Computed values

When a neutral B vacancy in ZrCo3B2 in R-3m (B-rich) is calculated with r²SCAN, the defect formation energy is 2.37 eV. When a neutral missing silicon atom in ThSi2-type YSi2 (Si-rich) is calculated with r²SCAN, the defect formation energy is -0.59 eV. We ran r²SCAN on a neutral missing carbon atom in tetragonal ScNiC2 in No. 129 (site 2c at 0.25 0.25 0.65, C-rich) and found that its defect formation energy is 1.12 eV. We ran r2SCAN+rVV10 on a neutral Si vacancy in Ag2CdSiTe4 in I-42m (Si-rich) and found that its defect formation energy is 2.38 eV. When a neutral missing zinc atom in tetragonal ordered ZnSn0.5Ge0.5N2 in No. 82 (site 2c at 0 0.5 0.25, Zn-rich) is calculated with r²SCAN, the defect formation energy is 5.16 eV. We ran r²SCAN on a neutral missing oxygen atom in rhombohedral Ba4HfO6 in No. 167 (O-rich) and found that its defect formation energy is 6.50 eV. When a neutral missing oxygen atom in monoclinic Te2O5 in No. 4 (site 2a at 0.33 0.21 0.22, O-rich) is calculated with r²SCAN, the defect formation energy is 1.07 eV. When a neutral missing manganese atom in kutnahorite (CaMn(CO3)2) (Mn-rich) is calculated with r2SCAN+U, the defect formation energy is 5.32 eV. We ran r²SCAN on a neutral missing gallium atom in monoclinic SrGa2As2 in No. 10 (site 2n at 0.39 0.5 0.72, Ga-rich) and found that its defect formation energy is 2.08 eV. When a neutral Ca vacancy in CaNb4O11 in P6322 (Ca-rich) is calculated with r²SCAN, the defect formation energy is 10.62 eV. When a neutral missing oxygen atom in infinite-layer LaNiO2 (O-rich) is calculated with r2SCAN+U, the defect formation energy is 5.40 eV. When a neutral missing germanium atom in hexagonal Sc5Ge3 in No. 193 (Ge-rich) is calculated with r²SCAN, the defect formation energy is 3.66 eV. When a neutral missing hafnium atom in tetragonal HfGeTe in No. 129 (Hf-rich) is calculated with r2SCAN+rVV10, the defect formation energy is 3.77 eV. When a neutral missing phosphorus atom in hexagonal AlPO4 in No. 180 (P-rich) is calculated with r²SCAN, the defect formation energy is 14.23 eV. When a neutral missing tellurium atom in tetragonal Y5Cu2Te in No. 140 (Te-rich) is calculated with r²SCAN, the defect formation energy is 4.40 eV. We ran r2SCAN+U on a neutral missing nickel atom in sarcopside-type Ni3(PO4)2 in No. 14 (site 2a at 0 0 0, Ni-rich) and found that its defect formation energy is 5.24 eV. We ran r²SCAN on a neutral missing tellurium atom in monoclinic CaTe3O8 in No. 15 (site 8f at 0.22 0.09 0.86, Te-rich) and found that its defect formation energy is 6.64 eV. We ran r²SCAN on a neutral missing fluorine atom in tetragonal ZnF2 (F-rich) and found that its defect formation energy is 5.78 eV. We ran r²SCAN on a neutral missing rhodium atom in monoclinic CsRh5S8 in No. 12 (site 4i at 0.16 0 0.47, Rh-rich) and found that its defect formation energy is 2.55 eV. We ran r²SCAN on a neutral missing yttrium atom in orthorhombic YCr6Ge6 in No. 38 (Y-rich) and found that its defect formation energy is 3.12 eV. We ran r²SCAN on a neutral missing rubidium atom in orthorhombic Rb6Si10O23 in No. 38 (site 4d at 0 0.12 0.64, Rb-rich) and found that its defect formation energy is 5.12 eV. When a neutral missing niobium atom in hexagonal Nb2FeNi3 in No. 194 (Nb-rich) is calculated with r²SCAN, the defect formation energy is 2.25 eV. We ran r²SCAN on a neutral missing phosphorus atom in NASICON-type AgSn2(PO4)3 (P-rich) and found that its defect formation energy is 12.96 eV. We ran r²SCAN on a neutral missing tin atom in tetragonal Sr2SnO4 in No. 138 (Sn-rich) and found that its defect formation energy is 10.13 eV.